Computed values

Task: estimate the DFT (r2SCAN) result for tetragonal In2GaAl3P6 (P-4m2, #115).
Answer: calculated band gap 1.89 eV

Q: What does DFT (LDA) give for trigonal TiSi2C3 (P3m1, #156) (remark: doubtful: it includes the strain energy of another functional's geometry)?
A: The formation energy is -0.14 eV atom⁻¹.